Hf2InNa2N4F (#166) (temperature: 300) was studied in hybrid DFT (HSE06), where its largest eigenvalue of the κl tensor at room temperature (HSE06 + BTE) equals 13.11 W/mK, its average isotopically pure lattice thermal conductivity at room temperature (BTE, HSE06) equals 9.46 W/mK, its τ_4ph⁻¹/τ_tot⁻¹ for heat-carrying phonons at room temperature (HSE06, Boltzmann equation) equals 11.8 %, its phonon mean-free-path at a normalised accumulated thermal conductivity of 0.5 at room temperature (Peierls–Boltzmann equation, HSE06) equals 16.7 nm, its lattice contribution to the a-axis thermal conductivity at room temperature (HSE06 + BTE) equals 13.11 W/mK and its lattice thermal conductivity along the b axis at room temperature from the Boltzmann transport equation with HSE06 equals 13.11 W/mK.

Within hybrid DFT (HSE06), Ga2AgSi2AsP4 (#5) is found to have a largest eigenvalue of the κl tensor at room temperature (HSE06 + BTE) of 12.56 W/mK and a κL/κL,bulk for a grain size of 50 nm (HSE06, 300 K) of 23 %.

NaCuO (I4/mmm) (temperature: 300) was studied in hybrid DFT (HSE06), where its largest eigenvalue of the κl tensor at room temperature (HSE06 + BTE) equals 4.58 W/mK, its average isotopically pure lattice thermal conductivity at room temperature (BTE, HSE06) equals 4.57 W/mK, its τ_4ph⁻¹/τ_tot⁻¹ for heat-carrying phonons at room temperature (HSE06, Boltzmann equation) equals 10.0 %, its phonon mean-free-path at a normalised accumulated thermal conductivity of 0.5 at room temperature (Peierls–Boltzmann equation, HSE06) equals 27.9 nm, its lattice contribution to the a-axis thermal conductivity at room temperature (HSE06 + BTE) equals 4.58 W/mK and its lattice thermal conductivity along the b axis at room temperature from the Boltzmann transport equation with HSE06 equals 4.58 W/mK.

Within hybrid DFT (HSE06), TaLi6Te4I3 (#146) (temperature: 300) is found to have a largest eigenvalue of the κl tensor at room temperature (HSE06 + BTE) of 1.22 W/mK, an average isotopically pure lattice thermal conductivity at room temperature (BTE, HSE06) of 1.22 W/mK, a 4ph share of heat-carrying phonon scattering at room temperature in HSE06 of 27 %, a phonon mean-free-path at a normalised accumulated thermal conductivity of 0.5 at room temperature (Peierls–Boltzmann equation, HSE06) of 52.8 nm, a lattice contribution to the a-axis thermal conductivity at room temperature (HSE06 + BTE) of 1.22 W/mK and a lattice thermal conductivity along the b axis at room temperature from the Boltzmann transport equation with HSE06 of 1.22 W/mK.